Calculated properties

formula, system, functional, remark, energy change on moving the solute from a substitutional site in bulk Mo to the segregation site [eV]
bcc Mo Σ13 (431)[-111] symmetric tilt grain boundary containing Mn, "substituting on the most open Mo site, one solute atom per 1.01 nm²", r²SCAN, this method missed its lab check, -0.09